Simulation summary

optB88-vdW predicts that N4Ti3W (Pmm2) has a density of states within about 0.2 eV of the Fermi level of 0.441 states/eV per atom, a spin polarisation near the Fermi level of -28.99 % and a largest spin moment on one atom of 0.528 μB.